Calculated properties

| Compound | Symmetry | Functional | N(E_F) divided by the mean N(E) on the fuller side | avg. density of states g(E) (fuller side) [per eV per atom] |
|---|---|---|---|---|
| Zr5Al3C | P6_3/mcm | r2SCAN meta-GGA | 0.80 | 0.86 |